First-principles data

Calculations on scheelite-type GeHfO4 with PBEsol yield a density of 8.550 g/cm³, a mean distance to the nearest neighbour of 1.836 Å, a lattice constant a of 4.843 Å, a lattice constant c of 10.44 Å and a mean distance from the Ge site to its 4 nearest neighbours of 1.780 Å. Measurements on it find a = 4.85, c = 10.5 Å (scheelite).